gaseous ZrF4(py), name: tetrafluoro(pyridine)zirconium by ωB97M-V//ωB97X-D3(BJ) → cation ΔE_relax (neutral geometry → loosely bound fragments) -0.54 eV, E(anion//anion) − E(anion//neutral) -0.54 eV
gaseous TaO(OMe)3, name: trimethoxooxotantalum by ωB97M-V//ωB97X-D3(BJ) → change in cation energy upon geometry optimization from the neutral structure -1.05 eV